With PBEsol+DMFT, we obtain for a neutral Fe-on-Pt antisite in FePtPd2Ni4 in Pmmm (32-atom cell) a largest screened d-shell local moment in the paramagnetic phase of 2.791 μB and a max. d-shell μ$_{inst}$ of 2.927 μB. Calculations on Sn$_{3}$GaCo$_{2}$ in #42 with PET-OMat-S (machine-learned potential) yield a ΔE$_{f}$ of -0.08 eV/atom.